Simulation summary

| compound | symmetry | method | near-Fermi-level density of states (DOS, window half-width ≈ 0.2 eV) [states/eV per atom] |
|---|---|---|---|
| TaSnTiS₆ | R3, #146 | rev-vdW-DF2 | 0.207 |